[DFT (r2SCAN)] MnPd(CN)2 (R-3m): density = 4.72 g/cm³, energy above competing phases = 339 meV/atom, cohesive energy = 5.24 eV/atom, states at Fermi level = 0.17 per eV per atom
[DFT (r2SCAN)] lanthanum iridium platinum arsenide La2IrPtAs2 (P-3m1): formation energy = -1.30 eV/atom
[DFT (r2SCAN)] iron rhodium hydride Fe7RhH (Cm): density = 8.25 g/cm³, energy above competing phases = 22 meV/atom, cohesive energy = 4.54 eV/atom, states at Fermi level = 0.31 per eV per atom
[DFT (r2SCAN)] titanium aluminum germanide TiAlGe (Cmcm): magnetic moment = 0.00 μB/atom